Simulation summary

α-cristobalite GeO2 (space group P41212), -2.4% uniaxial strain along [110] by PBEsol+D3(BJ) -> electron band mass 0.41 m_0
MgCdC2N4 (space group R-3m) by mBEEF -> electron band mass 0.87 m_0
Ag4TeO4S (space group P213) by PBEsol -> electron band mass 0.34 m_0
rhodochrosite (MnCO3), uniaxially strained by -2% along [0001] by PBEsol -> electron band mass 1.36 m_0
Pb3SnHgSe5 (space group R3m) by OFR2 -> electron band mass 0.21 m_0
BeTe (space group F-43m), -1.2% uniaxial strain along [110] by GLLB-SC -> electron band mass 0.36 m_0
Ga2SeTe2 (space group Imm2), +0.75% uniaxial strain along [100] by GLLB-SC -> electron band mass 0.16 m_0
K2TaNbO6 (space group Cm), +2% uniaxial strain along [001], other dimensions held by r2SCAN -> electron band mass 0.68 m_0
dolomite (CaMgC2O6), uniaxially strained by -0.8% along [11-20] by HSE06 -> electron band mass 1.54 m_0
FeSbTe (space group P21/c) by WC (remark: doubtful) -> electron band mass 2.83 m_0
Ge4Se3Te (space group Pm), uniaxially strained by +0.8% along [010] by r²SCAN+rVV10 -> electron band mass 0.27 m_0
tetragonal SrSnO3 (space group I4/mcm) by HSE06 -> electron band mass 0.29 m_0
oxammite (C2H10N2O5), under an applied pressure of 4 GPa by r²SCAN+D3(BJ) -> electron band mass 1.60 m_0
SiF4 (space group C2/c), +2% biaxial strain parallel to (001) by r²SCAN+D3(BJ) -> electron band mass 0.63 m_0
Ga4AlP3Sb2 (space group Imm2) by LDA (remark: doubtful) -> electron band mass 0.10 m_0
Sn5Ge3O8 (space group P4mm), -0.75% biaxial strain in the (001) plane by rev-vdW-DF2 -> electron band mass 0.28 m_0
B3N2P (space group Fmm2) by vdW-DF -> electron band mass 0.47 m_0
Sb2S2Se (space group R-3m) by r²SCAN+D3(BJ) -> electron band mass 0.20 m_0
CsK3S2 (space group P-4m2), in the CsRb3S2 lattice by r2SCAN -> electron band mass 0.38 m_0
LiHf2N3 (space group P-3m1) by r2SCAN -> electron band mass 0.64 m_0
MgCl2, nanosheet, isotropic in-plane strain of -0.5% by PBEsol -> electron band mass 0.40 m_0
MgZn3Se4 (space group P-4m2) by HSE06 -> electron band mass 0.15 m_0
Hf2GeSiO8 (space group I-4) by SCAN -> electron band mass 1.39 m_0
C24H22N2O4 (space group P-1) by TM -> electron band mass 2.53 m_0